Calculated properties

GGA-PBEsol run on TaNbS2F4 [P4/mmm], -3% uniaxial strain along [100] finished: volume per atom = 18.7 Å³/atom
DFT-LDA run on calcium scandium vanadium oxide (Ca2ScVO6) [I4/m], -1% biaxial strain in the (001) plane finished: electron effective mass m* = 0.92 m₀